Calculated properties

| Crystal | Space group | Theory | Mixing energy relative to Y2Se3 and Y2S3 in the C2/c structure [meV per atom] |
|---|---|---|---|
| monoclinic Y2SeS2 | C2/c | LDA | -4.003 |